Calculated properties

Compound	Symmetry	Theory	Result
Li4Fe3CoSe8	R-3m	vdW-DF-C09	density of states N(E) averaged over approximately E_F ± 0.4 eV 0.667 states/eV per atom; spin polarization ratio near the Fermi energy -67.19 %; highest spin magnetic moment among all atomic sites 1.040 Bohr magnetons
ordered TaW1.5Mo0.5C3	Cm	r²SCAN	density of states N(E) averaged over approximately E_F ± 0.4 eV 0.410 states/eV per atom